Calculated properties

rev-vdW-DF2//r2SCAN+rVV10 run on amorphous HfO₂ surface bearing 6.7 OH groups per nm², reaction O-H* + AsH3 → O-AsH2* + H2, 1.19 nm² surface unit cell (remark: not checked against measurements; one patch of a glass that a learned potential made) finished: reaction energy (from the separated reactants to the adsorbed products) = 0.32 eV, reaction energy (from the separated reactants to the separated products) = 0.41 eV, desorption energy of the gaseous product = 0.08 eV
ωB97M-V//r2SCAN+rVV10 with a CCSD(T) cluster correction run on amorphous SiO₂ with 4.1 OH groups per square nanometer, reaction O-H* + O-BCl2* → (O)2BCl* + HCl (later ligand exchange; following O-H* + BCl3 → O-BCl2* + HCl; the grafted B is bonded to one O and one OH of the surface), surface cell area 1.45 nm² (remark: not checked against measurements; one patch of a glass that a learned potential made) finished: reaction energy (to the separated products) = -0.13 eV, reaction energy (to the adsorbed products, before desorption) = -0.36 eV, desorption energy of the gaseous product = 0.23 eV
rev-vdW-DF2 run on CH₂CCH* + O* → CHCCH* + OH* step on the (110) surface of Mo (remark: not checked against measurements) finished: reaction energy (each species adsorbed separately) = 0.79 eV
rev-vdW-DF2 run on splitting of surface-bound MoO₂(NH₃)Br into surface-bound MoO₂(NH₂)Br and one hydrogen adatom on the (001) face of beta-Mo₂N terminated by molybdenum and nitrogen (remark: this method puts whole depositions too far uphill) finished: reaction energy (each species adsorbed separately) = -1.11 eV
RPBE//rev-vdW-DF2 run on reaction H2O* + O* → 2 OH* on Ru(0001) precovered with 9.8 CO per nm², 1.02 nm² surface supercell (remark: not checked against measurements) finished: reaction energy (each species adsorbed separately) = 0.25 eV
r2SCAN+rVV10//rev-vdW-DF2 run on surface reaction RhCl(CO)₂_ads → Rh(CO)₂_ads + Cl_ads on single-crystal Rh(111) (remark: this method puts whole depositions too far uphill; the slab's lower magnetic state isn't used) finished: reaction energy (each species adsorbed separately) = -0.31 eV
r2SCAN+rVV10 run on pristine W(110), reaction [C2H3O2]* + Mo(MeCp)(CO)2(NO) → [C2H3O2]Mo(MeCp)(CO)(NO)* + CO (Mo(MeCp)(CO)2(NO) = dicarbonyl(methylcyclopentadienyl)(nitrosyl)molybdenum) at a full inhibitor layer of acetic acid (bound by AcOH → C2H3O2* + ½ H2; 7.4 per nm²), 1.48 nm² surface unit cell (remark: not checked against measurements) finished: reaction energy (from the separated reactants to the adsorbed products) = 0.83 eV, reaction energy (from the separated reactants to the separated products) = 0.85 eV
PBE0-D3(BJ) on r2SCAN+rVV10 geometries run on Al₂SiO₅ in the amorphous state, reaction Si-O + H2O → Si-OH + H-O of one molecule with one Si-O bond, attack at the Si of one SiO4 unit, 1.6 Å bond taken as typical, leaving O shared by 2 Si with a bridging angle of 137° (remark: the same calculation in r2SCAN+rVV10 missed its lab check on reaction energies; a learned potential made the glass; other bonds change too; the search is unsure in glasses with a metal; the attacked bond doesn't fully break) finished: reaction energy (from the free gas and the empty glass, negative if favourable) = 0.83 eV
rev-vdW-DF2 run on SiF₃N(CH₃)₂(ads) → SiF₂N(CH₃)₂(ads) + F(ads) on Si-terminated C54-phase TiSi₂(111) (remark: not checked against measurements) finished: reaction energy (each species adsorbed separately) = -0.39 eV
rev-vdW-DF2 run on dissociation of adsorbed CH₃C(CH₂)(CH₃)N into adsorbed CH₃C(CH₃)N and CH₂ on the Si-terminated TaSi₂(101̄2) surface (remark: not checked against measurements; the surface itself rearranges) finished: reaction energy (each species adsorbed separately) = 0.40 eV
rev-vdW-DF2 run on surface reaction Al(C₂H₅)F* → Al(C₂H₅)* + F* on the Al-terminated γ-TiAl(110) surface (remark: this method puts whole depositions too far uphill) finished: reaction energy (each species adsorbed separately) = 0.31 eV
r2SCAN+rVV10 run on clean TiN (100) facet, reaction [C4H9S]* + Zr(NMe2)4 → NMe2* + [C4H9S]Zr(NMe2)3 (Zr(NMe2)4 = tetrakis(dimethylamido)zirconium) at a full inhibitor layer of butanethiol (bound by BuSH → C4H9S* + ½ H2; 5.6 per nm²), less one molecule per cell,, 1.78 nm² surface unit cell (remark: not checked against measurements; other bonds change too; the reference layer relaxed to a lower form) finished: reaction energy (from the separated reactants to the adsorbed products) = 1.18 eV, reaction energy (from the separated reactants to the separated products) = 1.29 eV
ωB97M-V//r2SCAN+rVV10 run on Cl-passivated Si(100)-2×1 with each dimer atom bonded to one Cl, reaction PH3 → PH2* + H* (opening one of the surface's Si-Si bonds), 1.18 nm² surface unit cell (remark: not checked against measurements) finished: reaction energy (from the separated reactants to the adsorbed products) = 0.31 eV
rev-vdW-DF2 run on surface reaction CH₂CH_ads → CH₂C_ads + H_ads on single-crystal Ir(211) (remark: not checked against measurements) finished: reaction energy (each species adsorbed separately) = -0.17 eV
r2SCAN+rVV10//rev-vdW-DF2 run on SiN(CH₃)₂ + H → HN(CH₃)₂ + Si (all species adsorbed on Si-terminated PtSi(011), cell axes b < a < c) (remark: not checked against measurements) finished: reaction energy (each species adsorbed separately) = 0.28 eV
r2SCAN+rVV10 run on ZrO₂ in the amorphous state, reaction Zr-O + NH3 → Zr-NH2 + H-O of one molecule with one Zr-O bond, bond selected as typical, Zr–O distance 2.04 Å, first shell of 6 O for the attacked Zr and 3 Zr for the leaving O, Zr–O–Zr angles involving the bond 106°, 142° (remark: this method missed its lab check on reaction energies; a learned potential made the glass; other bonds change too; the search is unsure in glasses with a metal; the molecule splits at another bond first; the attacked bond doesn't fully break) finished: reaction energy (from the free gas and the empty glass, negative if favourable) = 1.78 eV
r2SCAN+rVV10//rev-vdW-DF2 run on reaction CO2* → CO* + O* on Al/Ni-terminated NiAl(110) precovered with 8.5 CO per nm², 0.94 nm² surface supercell (remark: not checked against measurements; the surface itself rearranges) finished: reaction energy (each species adsorbed separately) = -0.44 eV
rev-vdW-DF2//r2SCAN+rVV10 run on bare Cu(111), reaction BuPO3H2 → O2P(OH)Bu* + H* (by O-H scission; BuPO3H2 = butylphosphonic acid), 1.48 nm² cell (remark: not checked against measurements) finished: reaction energy (from the separated reactants to the adsorbed products, with the surface annealed) = -1.18 eV
RPBE//rev-vdW-DF2 run on dissociation of BN(C(CH₃)(NCH₃))(CH₃)* into Me-amd* and B* on the Ni(111) surface, Me-amd: N,N'-dimethylacetamidinate (remark: not checked against measurements) finished: reaction energy (each species adsorbed separately) = 1.68 eV
rev-vdW-DF2//r2SCAN+rVV10 run on 2×1-reconstructed Si(001), otherwise H-terminated, reaction SnH3* + H* → SnH2* + H2(g) (elimination from an adsorbed fragment; the group's H leaves with the other site's H) at neighbouring atoms of two dimers in one row (Ge-SnH3 and Ge-H), surface cell area 2.36 nm² (remark: not checked against measurements; its electronic state is in doubt; the path's product lies well above the lowest) finished: reaction energy (to the adsorbed products, before desorption) = 1.58 eV, desorption energy of the gaseous product = 0.04 eV
rev-vdW-DF2 run on H atom transfer from adsorbed CH₂NH₂ to the Si-terminated NiSi₂(111) surface, leaving CHNH₂* (remark: not checked against measurements) finished: reaction energy (each species adsorbed separately) = 0.63 eV
r2SCAN+rVV10 run on clean Si(001)-(2×1) surface, ε_xx = ε_yy = +3.0%, reaction P (adatom) + Si (top layer) → P (top layer) + Si (adatom) (an adatom's exchange into the top layer), surface cell area 2.51 nm² (remark: not checked against measurements; a bare dimer is flat rather than buckled in some state; its electronic state is in doubt; on this stretched face a flat dimer may be lower) finished: reaction energy = -0.31 eV
rev-vdW-DF2 run on the reaction AlH2(CH2CHCH2)* → AlH2* + CH2CHCH2* on Al/Co-terminated CoAl(110) (remark: this method puts whole depositions too far uphill) finished: reaction energy (each species adsorbed separately) = -0.23 eV
rev-vdW-DF2 run on elementary step TaI₅* + AlH₂* → TaI₄* + AlH₂I* on Al-terminated Al₃Ta(110) (remark: this method puts whole depositions too far uphill) finished: reaction energy (each species adsorbed separately) = -1.78 eV